- Si, substitutional Sb dopant adjacent to a substitutional Au dopant, charge +1, spin 1/2, about Cs symmetry, nucleus: Sb with 3 Si at 2.53 to 2.54 Å and 1 Au at 2.61 Å, part of the defect, 4.08 Å from the atom with the most spin: hybrid DFT (HSE06) (remark: the ground state is unsure) quadrupole coupling eQVzz/h of ¹²¹Sb 267 MHz, field-gradient asymmetry η 0.04, net spin on the atom (in its Voronoi cell) 0.014 electrons, net s spin on the atom (in its PAW sphere) -0.001 electrons, net p spin on the atom (in its PAW sphere) 0.002 electrons, net d spin on the atom (in its PAW sphere) 0.004 electrons
- borophosphosilicate glass (BPSG) with 3 B and 2 P atoms per 14 Si atoms (Si28B6P4O75 cell), reaction B-O + CH3OH → B-OCH3 + H-O of one molecule with one B-O bond, at one 1.35 Å bond picked as typical, with the attacked B bonded to 3 O, and the leaving O to 1 B and 1 Si at an angle of 149° to the bond, with the molecule beside it, before it reacts: r2SCAN+rVV10 (remark: the glass is a bond-switching model) Bader charge of the attacked B 2.46 e, Bader charge of the leaving O -1.64 e, Bader charge of the molecule's O -1.27 e, Bader charge of the transferred H 0.67 e
- lone Nb adatom at a square-microfaceted A step on Cu(111): transition-state theory on PBEsol with r2SCAN+rVV10's prefactor (remark: the same calculation in r2SCAN+rVV10 missed its lab check on barriers; the adatom is metastable, as it's lower once it enters or rearranges the surface; the prefactor is assumed, and may be tenfold off; only a scale, as the barrier is under 3 kT) rate per path of descending the step by exchange (250 °C) 1.1e+11 s⁻¹, rate per path of descending the step by exchange (400 °C) 1.9e+11 s⁻¹
- Ir (space group Fm-3m), (111) cleavage with Pb replacing Ir atoms at the fracture plane, 3.91 Pb per nm² or 1 per 4 primitive cells of the plane, neutral cell, cut between atomic planes 2.22 Å apart: DFT (r2SCAN) (remark: this method missed its lab check) change in the relaxed work of separation per Pb atom (its segregation energy from the crystal to the new surface, negative if it embrittles) -3.30 eV, relative change in the relaxed work of separation (from the pure crystal's) -41.0 %
- CuCl(110) facet, top Cu atom (originally bonded to 3 Cl) carrying 2 CO, 1.60 nm² cell: r2SCAN+rVV10 (remark: a state may be metastable; the whole slab distorted, so it may not be the real surface) Bader charge of the Cu atom 0.71 e, total Bader charge of the ligands -0.22 e, outward displacement of the Cu atom 1.26 Å, length of the Cu atom's shortest bond to the surface 2.24 Å, number of the Cu atom's remaining bonds to the surface 1
- CuCl2 bulk phase (space group C2/m), etch reaction CuCl2(s) + 2 PEt3(g) → CuCl2(PEt3)2(g): RPBE//r2SCAN+rVV10 (remark: only r2SCAN+rVV10 has a lab check's verdict) overall reaction energy per atom removed -1.28 eV
- Si-for-S substitution in a freestanding monolayer of GaS: hybrid DFT (HSE06) (remark: such sites, shapes and spins missed their lab check) net spin moment (charge 0) 0.0 μB, distance from the Si atom to its nearest neighbour, S (charge 0) 2.29 Å, Bader charge of the Si atom (charge 0) 0.18 e, net spin moment (charge -1) 1 μB, distance from the Si atom to its nearest neighbour, Ga (charge -1) 2.35 Å, Bader charge of the Si atom (charge -1) -0.20 e
- amorphous oxide of In and Ga in the atomic ratio 1:2, O atom (bonded to 3 Ga; to 1 In and 2 Ga without the defect; 3.00 Å from the defect) at an O vacancy (charge 0; the missing O was bonded to 3 Ga; nearest metals Ga at 1.5 Å, Ga at 1.5 Å, Ga at 2.4 Å, Ga at 3.0 Å and Ga at 3.0 Å): DFT (r2SCAN) (remark: not checked against measurements; a learned potential made the glass; with the core hole its sign may differ) initial-state O 1s binding-energy shift (relative to its element's mean in the defect-free film) -0.66 eV, initial-state O 1s binding-energy shift (relative to the same atom without the defect) 0.17 eV
- hexagonal La2O3 (space group P-3m1), F on O's site next to Si on La's site, charge +2, at a 6-fold site of O, Cs symmetry, local vibrational mode: the 3rd highest of 4, mostly of atoms other than the defect's Si and F: RPBE at r2SCAN's lattice (remark: its lab check passed, but had no case like this) harmonic wavenumber (70-site cell, one k-point) 771 cm-1
- bilayer of WSiGeN4 (N-Ge-N-W-N-Si-N from the bottom) on WSi2N4 in AbBcBbA CbBaBbC stacking, sites lettered from the bottom, anions in capitals, strained to a common lattice: r2SCAN+rVV10 (remark: not checked against measurements) energy relative to AbBcBbA BaAcAaB stacking 39.63 meV per unit cell, interlayer spacing between the facing atomic planes 3.031 Å, electrostatic potential step (vacuum above minus below) 531.8 mV, interlayer shear mode of rigid layers 9.3 cm-1, interlayer breathing mode of rigid layers 26.2 cm-1, electron transfer from the lower layer to the upper 0.56 ×10¹² cm⁻²
- the gas-phase dissociative electron attachment e⁻ + NbO(OH)(OiPr)2 → NbO(OH)(OiPr) + OiPr⁻: B2GP-PLYP-D3(BJ)//ωB97X-D3(BJ) (remark: not checked against measurements) thermochemical threshold energy at 0 K 3.09 eV
- (2×1) phase of Cl-covered Ge(001), reaction AsH3(g) + Cl* → AsH2* + HCl(g) (exchange with a surface group; the two bonds swap partners) at a surface Sn atom next to Ge, 2.56 nm² cell: r2SCAN+rVV10 length of the new As-Sn bond in the product 2.61 Å
- bare Ni(111) surface, surface Ni atom (bonded to 9 Ni, and to Cl of the adsorbate; level with the adsorbate-free surface's top heavy atom; one of 7 alike) beside the adsorbed product of the step MoCl5 → MoCl4* + Cl*, coverage 1.20 per nm²: r2SCAN ΔSCF on r2SCAN+rVV10 geometries (remark: its lab check passed, but had no case like this; its calibration, in a metal, may not carry over; the product may have lower forms; about the mean of a spin-split line) core-level Ni 2p3/2 binding energy (from the Fermi level, calibrated to one measured line) 851.75 eV
- Cl-substituted α-quartz SiO2(0001) (9.7 geminal silanols nm⁻² before, 6.3 nm⁻² OH → Cl), recoil ejection of SiCl2 from the surface, kick along the outward normal to the group SiCl2 as a whole, which has 2 Si-O bonds to the surface and whose Si lies 3.86 Å below the highest atom, 1.44 nm² cell at 0 K, one trajectory after a recoil of 27.9 eV: r2SCAN molecular dynamics angle of its flight from the normal (as the SiO(ClH) comes clear) 20 degrees, kinetic energy of its lateral motion (as the SiO(ClH) comes clear) 0.05 eV, kinetic energy of its rotation and vibration (as the SiO(ClH) comes clear) 0.43 eV, kinetic energy of the slab (as the SiO(ClH) comes clear) 4.49 eV, largest displacement in the slab (as the SiO(ClH) comes clear) 1.56 Å
- amorphous In-Ga oxide (In:Ga = 3:1), O atom (neighbours Ga at 1.78 Å (which has 3 O), In at 2.07 Å (6 O), In at 2.22 Å (6 O); H at 2.26 Å; 1.92 Å from the defect) at an O vacancy with one H 3.9 Å away (charge 0; as H on metal; the missing O was bonded to 1 In and 2 Ga; the metals nearest to the vacant site are Ga at 1.4 Å, In at 2.2 Å, In at 2.5 Å, In at 2.6 Å and In at 3.6 Å): HSE06 on r2SCAN geometries (remark: not checked against measurements; a learned potential made the glass; this form is never the stable one in HSE06) isotropic ¹⁷O hyperfine coupling -28.5 MHz, principal ¹⁷O hyperfine value (smallest in size) -9.4 MHz, principal ¹⁷O hyperfine value (middle in size) -10.8 MHz, principal ¹⁷O hyperfine value (largest in size) -65.4 MHz
- one H2S molecule on free-standing trigonal-prismatic (1H) monolayer MoS2 with a vacancy cluster of one Mo and all six surrounding S, dissociated and chemisorbed: r2SCAN+rVV10 (remark: one such state, which may not be the lowest) largest displacement of an atom of the sheet 0.25 Å, net spin moment 2 μB, size of the largest atomic moment that opposes the main one (in its PAW sphere) 0.37 μB, size of the largest atomic moment (in its PAW sphere) 0.62 μB
- cleavage of the Ge–Ge bond in the Ge cluster model Ge(OH)F2-GeH3 by aqueous OH⁻, 3 further explicit waters, etchant at 1 mol/L, associative path: LC-ωPBE-D3(BJ)/SMD//B3LYP-D4 (remark: this method missed its lab check) Gibbs energy of the product complex relative to the separated reactants (25 °C) -58.4 kJ/mol
- bare Ge(100) showing the p(2×2) buckled-dimer structure, reaction SiCl4 → SiCl3* + Cl* (dissociative adsorption), 1.28 nm² cell: r2SCAN+rVV10 (remark: not checked against measurements) adsorption energy before reaction (negative if bound) -0.44 eV, reaction energy (from the separated reactants to the product) -1.54 eV, reaction energy (from the separated reactants to the product, at the best site found) -1.75 eV
- the reaction Ni(CH2CHCH2)2* → Ni(CH2CHCH2)* + CH2CHCH2* on Ni/Si-terminated NiSi(111) precovered with 5.2 I per nm², 1.16 nm² cell: harmonic transition-state theory on RPBE//rev-vdW-DF2 (remark: the layer rearranges into a higher form than its reference, and a lower one may exist; the saddle has no imaginary mode on a rigid slab; the surface itself rearranges; may be too fast, as any rise to the separated fragments isn't counted; the reactant is unbound in this method, so this means little) log10 of the forward rate constant in s⁻¹ (200 °C) 13.0, log10 of the forward rate constant in s⁻¹ (300 °C) 13.1, log10 of the forward rate constant in s⁻¹ (400 °C) 13.1
- CH2CHCC* on TiSi2(131) (C54 phase, Si/Ti termination, cell with a < b < c): rev-vdW-DF2 net Bader charge on the adsorbate -2.28 e, work function change on adsorption (one adsorbate per 1.11 nm²) 0.09 eV, highest harmonic wavenumber of the adsorbate 3135 cm-1
- added Ni atom in a-MgSiO3, charge +1, mean over cells: PBEsol on r2SCAN geometries (remark: not checked against measurements; a learned potential made the glass) barrier to migrate 10 Å from its lowest site 1.85 eV
- amorphous oxide of Ga and Zn in the atomic ratio 1:5, Zn atom (bonded to 4 O; 3.78 Å from the defect) at interstitial H (charge +1; as a hydroxyl; nearest metals Zn at 2.3 Å, Zn at 2.4 Å, Zn at 2.4 Å, Ga at 2.6 Å and Zn at 3.1 Å): DFT (r2SCAN) (remark: such values missed their lab check; a learned potential made the glass; includes a lasting rearrangement of the glass) quadrupole coupling C_Q of ⁶⁷Zn 21.5 MHz, field-gradient asymmetry η 0.35
- layered hexagonal (held flat) GaN with Mg on 8.33% of the cation sites and Zr on 8.33% of the cation sites, clamped to the wurtzite phase's (0001) plane at -2% biaxial strain, one quasi-random Ga40Mg4Zr4N48 cell: DFT (PBEsol) (remark: not checked against measurements) energy relative to the wurtzite film 516.3 meV per formula unit
- amorphous In-Ga-Zn oxide (In:Ga:Zn = 3:1:2), O atom (bonded to 4 In and 1 Zn; to 3 In and 1 Zn without the defect; 3.10 Å from the defect) at an O vacancy holding two H (charge +2; as one H on metal and a hydroxyl; the missing O was bonded to 4 In; nearest metals In at 2.1 Å, In at 2.3 Å, In at 2.3 Å, In at 2.6 Å and Ga at 3.5 Å): HSE06 on r2SCAN geometries (remark: such values missed their lab check; a learned potential made the glass) quadrupole coupling C_Q of ¹⁷O 2.13 MHz